DFT results

an O vacancy with added F near the interface of amorphous Al2O3 on amorphous InGaZnO4, 1.2 Å into the amorphous Al2O3 from interface 1 by DFT-r2SCAN (remark: one site in one model; includes a wider rearrangement of the stack; a lower structure may be missing; not checked against measurements) → binding energy (positive if bound) relative to interstitial F 4.2 Å into the amorphous Al2O3 (Fermi level at the VBM of amorphous InGaZnO4) 0.66 eV, binding energy (positive if bound) relative to interstitial F 4.2 Å into the amorphous Al2O3 (Fermi level at mid-gap of amorphous InGaZnO4) 0.66 eV, binding energy (positive if bound) relative to interstitial F 4.2 Å into the amorphous Al2O3 (Fermi level at the CBM of amorphous InGaZnO4) 0.66 eV